formula, case, method, remark, interatomic distance between bonded I and Si atoms [Å], I(adsorbate)-Si(surface) bond distance [Å], height relative to the topmost heavy atom of the surface before adsorption [Å]
"bare Si(100), with buckled dimers (p(2×2))", "I atom (bonded to Si, and to Si of the surface) of intact adsorbed SiI4, coverage 0.85 per nm²", r2SCAN+rVV10, "at best metastable, as a reacted form is lower", 2.55, 2.75, 2.2